Calculated properties

DFT (r2SCAN) gives Li18Si3Ge5 (space group P3m1) (remark: doubtful: it includes the strain energy of another functional's geometry) an energy of mixing from Li9Ge4 and Li9Si4 in the P63/mmc structure of 2.462 meV/atom.